Computed values

compound & symmetry & system & functional & surface energy γ [J/m²] \\
\hline
yellow-phase cesium lead iodide & - & (0 1 0) face, thickness t = 9.5 Å & PBEsol & 0.2 \\
orthorhombic Nb1 P2 V1 & Imm2 & (0 1 0) face, thickness t = 4.9 Å & PET-MAD-S 1.6 (machine-learned potential) & 2.8 \\